First-principles data

ZnScCrO4 [Imma] (at 300 K) was studied in r²SCAN+U, where its lattice contribution to the thermal conductivity parallel to a equals 24 W m⁻¹ K⁻¹, its κ_ph ∥ b equals 23 W m⁻¹ K⁻¹ and its c-axis lattice thermal conductivity equals 24 W m⁻¹ K⁻¹.

SrSn3Te4 [#123] was studied in r²SCAN+SOC (remark: The undoped crystal's own electrons and holes change the coefficient by 10 μV/K or more up to 10¹⁸ per cm³ at 600 K and up to 10¹⁹ at 900 K, and the second set's often at heavier doping and lower temperature too. Those values hang on the gap, and on giving electrons and holes the same relaxation time. r2SCAN usually makes a gap too narrow. HSE06 gives these bands a gap of 0.29 eV), where its Seebeck coefficient at zero doping and T = 300 K equals 92 μV/K, its Seebeck coefficient at zero doping and T = 600 K equals 97 μV/K and its Seebeck coefficient at zero doping and T = 900 K equals 68 μV/K.

ZnInON [Pca21] was studied in DFT-r2SCAN, where its spontaneous electric polarisation (P_s) equals 94.2 μC/cm2, its upper-bound estimate of the polarization reversal barrier E_b equals 60.2 meV atom⁻¹, its upper bound on the polar well depth equals 60.2 meV atom⁻¹, its upper limit on the intrinsic ferroelectric switching field E_sw equals 17.4 MV/cm and its energy of the nonpolar reference structure relative to the polar phase equals 60.2 meV atom⁻¹.

Ti3Si [#86] was studied in DFT-r2SCAN, where its Ti c-axis RMS displacement at 298 K equals 0.077 Å, its u_rms of Ti perpendicular to c at 298 K equals 0.074 Å, its Si c-axis RMS displacement at 298 K equals 0.069 Å and its u_rms of Si perpendicular to c at 298 K equals 0.070 Å.

Within DFT-r2SCAN, BiIn2IrO8 [#65] (absolute temperature 300 K) is found to have a cubic anharmonic force as a percentage of the harmonic force at classical thermal displacements of 14, a percentage of the inverse lifetime of heat-carrying phonons due to four-phonon collisions of 10 and a percentage of κ_lat carried by phonon coherences of 2.

Within DFT-r2SCAN, ZnSeO4 [#63] is found to have a shortest Se–O distance of 1.63 Å and a shortest Zn–O distance of 2.00 Å.

Within DFT-r2SCAN, apatite-type Ba5(PO4)3F is found to have a NLO coefficient d_powder of 0.00 pm/V and a maximum SHG coefficient d for parallel pump and harmonic polarizations of 0.00 pm/V.

KBrO3 [#160] was studied in DFT-r2SCAN (remark: signs depend on the cell's orientation), where its second-harmonic generation coefficient d33 equals 3.12 pm/V, its second-harmonic generation coefficient d31 equals 2.16 pm/V and its second-harmonic generation coefficient d22 equals -0.89 pm/V.

Within r²SCAN+U, Ba3Fe2O8 [#12] is found to have a calculated band gap of 0.39 eV.

Within DFT-r2SCAN, cubic spinel Zn2GeO4 (absolute temperature 300 K) is found to have a frequency below which phonons contribute 50% of κ_L of 70 cm^-1 and a frequency below which phonons contribute 90% of κ_L of 166 cm^-1.

CdBeTe2 [#122] (absolute temperature 300 K) was studied in r²SCAN+rVV10, where its κ_L equals 6.6 W m⁻¹ K⁻¹, its lattice thermal conductivity without isotope scattering equals 6.7 W m⁻¹ K⁻¹, its phonon thermal conductivity κ_ph in grains of size 100 nm equals 2.9 W m⁻¹ K⁻¹, its phonon thermal diffusivity equals 4.8 mm²/s, its volumetric heat capacity at constant volume equals 1.36 MJ/(m³ K) and its anharmonic linewidth/frequency (heat-capacity-weighted, %) equals 0.82.

Zn2MoO4(SeO3) [#4] (absolute temperature 300 K) was studied in DFT-r2SCAN, where its lattice contribution to the thermal conductivity parallel to a equals 1.4 W m⁻¹ K⁻¹, its κ_ph ∥ b equals 1.1 W m⁻¹ K⁻¹ and its c-axis lattice thermal conductivity equals 1.1 W m⁻¹ K⁻¹.

Within DFT-r2SCAN, LaCuO3 [Ama2] (at 600 K) is found to have a lattice contribution to the thermal conductivity parallel to a of 6.2 W m⁻¹ K⁻¹, a κ_ph ∥ b of 4.3 W m⁻¹ K⁻¹ and a c-axis lattice thermal conductivity of 3.8 W m⁻¹ K⁻¹.

defect chalcopyrite HgGa2Te4 was studied in r²SCAN and r²SCAN+rVV10, where its static ε_r equals 13.8.

Within r²SCAN+SOC, AgSnAsTe3 [#11] (remark: The undoped crystal's own electrons and holes change the coefficient by 10 μV/K or more up to 10¹⁹ per cm³ at 600 K and up to 10²⁰ at 900 K, and the second set's often at heavier doping and lower temperature too. Those values, of which some even have their sign reversed, hang on the gap, and on giving electrons and holes the same relaxation time. r2SCAN usually makes a gap too narrow. HSE06 gives these bands a gap of 0.54 eV) is found to have an intrinsic conductivity per unit relaxation time (σ/τ) at T = 300 K of 0.0052 ×10¹⁸ per Ω m s, an intrinsic conductivity per unit relaxation time (σ/τ) at T = 600 K of 0.48 ×10¹⁸ per Ω m s and an intrinsic conductivity per unit relaxation time (σ/τ) at T = 900 K of 2.6 ×10¹⁸ per Ω m s.

Within r²SCAN+U, InCr2VO6 [#146] is found to have an In c-axis RMS displacement at 298 K of 0.066 Å, a u_rms of In perpendicular to c at 298 K of 0.060 Å, a Cr c-axis RMS displacement at 298 K of 0.057 Å, a u_rms of Cr perpendicular to c at 298 K of 0.054 Å, a V c-axis RMS displacement at 298 K of 0.059 Å and a u_rms of V perpendicular to c at 298 K of 0.058 Å.

LaBiO2S [#156] was studied in DFT-r2SCAN (remark: has imaginary modes), where its phonon ω_min (imaginary modes negative) equals -30 cm^-1, its highest lattice vibrational frequency equals 507 cm^-1 and its highest zone-centre LO frequency equals 506 cm^-1.

Within HSE06+SOC, hole-type charge carriers in ordered Sc2Se2.5S0.5 [#12] is found to have a thermoelectric power (TEP) at 600 K with doping of 1e+18 per cubic centimetre of 80 μV/K, a thermoelectric power (TEP) at 600 K with doping of 1e+19 per cubic centimetre of 347 μV/K, a thermoelectric power (TEP) at 600 K with doping of 1e+20 per cubic centimetre of 191 μV/K and a thermoelectric power (TEP) at 600 K with doping of 1e+21 per cubic centimetre of 69 μV/K.

Within r²SCAN+rVV10, BaYAgSe2S [#63] (remark: without LO-TO splitting) is found to have a maximum zone-center phonon frequency (no LO-TO splitting) of 256 cm^-1.

KGdTe2 [#166] was studied in r²SCAN+rVV10, where its energy above the hull (EAH) equals 0.0 meV atom⁻¹, its cohesive energy (E_coh) equals 4.19 eV atom⁻¹, its mass density equals 5.28 g/cm³ and its formation energy E_f calculated with spin–orbit coupling (SOC) equals -1.632 eV atom⁻¹.

Mg4Ir7As6 [#229] was studied in DFT-r2SCAN, where its average linear thermal expansion coefficient at 300 K equals 10.7 ppm/°C, its mean coefficient of linear thermal expansion from 300 to 1000 K equals 11.3 ppm/°C, its full-QHA average linear expansion coefficient α at 300 K equals 11.5 ppm/°C, its electronic contribution to the thermal expansion coefficient equals 0.1 ppm/°C, its thermodynamic Gruneisen parameter (300 K) equals 2.19 and its thermal pressure slope α_V·K_T at 300 K equals 5.5 MPa/K.

Within DFT-r2SCAN, marcasite-type RuSb2 is found to have an average self-force constant of Ru of 226 N/m and an average self-force constant of Sb of 179 N/m.

Within DFT-r2SCAN, G-phase Ti6Ni7Al16 (remark: without LO-TO splitting) is found to have a maximum zone-center phonon frequency (no LO-TO splitting) of 428 cm^-1.

BaGa2Te2Se2 [#66] was studied in r²SCAN+rVV10 and r²SCAN, where its strongest IR peak position equals 202 cm^-1, its I_IR of the strongest band equals 576 km/mol, its total IR intensity equals 1297 km/mol and its highest LO frequency of the IR-active modes equals 259 cm^-1.

K4BeAs2 [R-3m] (at 300 K) was studied in r²SCAN+rVV10, where its frequency below which phonons contribute 50% of κ_L equals 36 cm^-1 and its frequency below which phonons contribute 90% of κ_L equals 83 cm^-1.

La2FeGeO6 [#2] was studied in r²SCAN+U and HSE06, where its highest LO frequency of the IR-active modes equals 688 cm^-1.

Within r²SCAN+SOC, holes in Sr3V2O8 [R-3m] is found to have a maximum S²σ/τ at 300 K of 29 ×10¹⁰ W/(m K² s), a maximum S²σ/τ at 600 K of 39 ×10¹⁰ W/(m K² s) and a maximum S²σ/τ at 900 K of 38 ×10¹⁰ W/(m K² s).

Bi2NiO6 [#58] (absolute temperature 600 K) was studied in r²SCAN+U, where its median group velocity v_g of the heat carriers in the direction of maximum thermal conductivity equals 2.2 km s⁻¹ and its median phonon lifetime (heat-carrying modes, κ_max direction) equals 12 ps.

Holes in Zn3Al2Se6 [R3] was studied in HSE06+SOC, where its maximum S²σ/τ at 300 K equals 7.4 ×10¹⁰ W/(m K² s), its maximum S²σ/τ at 600 K equals 20 ×10¹⁰ W/(m K² s) and its maximum S²σ/τ at 900 K equals 33 ×10¹⁰ W/(m K² s).

Within DFT-r2SCAN, YScO2S [P4mm] (remark: signs depend on the cell's orientation) is found to have a linear electro-optic coefficient r33 of -5.33 pm/V, a linear electro-optic coefficient r51 of 4.04 pm/V and a linear electro-optic coefficient r13 of 2.70 pm/V.

Within DFT-r2SCAN, Ca4HfN4 [#2] is found to have a highest LO frequency of the IR-active modes of 710 cm^-1.

CaGa2As2O7 [#155] was studied in DFT-r2SCAN, where its max. EO coefficient r_ij equals 1.83 pm/V, its maximum electro-optic figure of merit n³r equals 11.0 pm/V and its maximum electro-optic figure of merit n³r/ε (ε along the field) equals 0.97 pm/V.